Calculated properties

## Cs$_2$Ca$_2$P$_6$O$_{18}$·2H$_2$O (space group P2$_1$/c)
r²SCAN results
electron effective mass m$_e$* at 16° from the (001) normal: 0.50 mₑ
effective electron mass in the b direction: 0.52 mₑ
electron effective mass along a direction 16° from [100]: 0.53 mₑ

## Sb$_2$CNH$_3$F$_{14}$ (space group P2$_1$/m)
r2SCAN+rVV10 results
Bader partial charge averaged over Sb sites: 3.40 e
Bader partial charge averaged over C sites: 2.37 e
Bader partial charge averaged over N sites: -1.09 e
Bader partial charge averaged over H sites: 0.54 e
Bader partial charge averaged over F sites: -0.69 e

## BaLa$_3$In$_4$ intermetallic (space group Pmma)
r²SCAN results
E$_f$: -0.58 eV/atom

## HfCuGaAl intermetallic (space group Pmmm)
r²SCAN results
avg. Bader vol. (Hf): 14.7 Å^3
avg. Bader vol. (Cu): 16.1 Å^3
avg. Bader vol. (Ga): 18.4 Å^3
avg. Bader vol. (Al): 13.5 Å^3